r2SCAN on HSE06 geometries run on diamond cubic elemental silicon, interstitial tungsten, charge +1, spin 1/2, about C3v symmetry, nucleus: Si with 4 Si at 2.35 to 2.36 Å, 4.53 Å from the atom with the most spin, mean of 3 alike (remark: sensitive to the k-mesh) finished: spin-up minus spin-down electron count in the atom's Voronoi cell = 0.004 electrons